r²SCAN predicts that the symmetric tilt grain boundary in hcp Ru with tilt axis [1-100] and grain boundary plane (22-47) has a shortest Ru-Ru contact of 2.28 angstrom.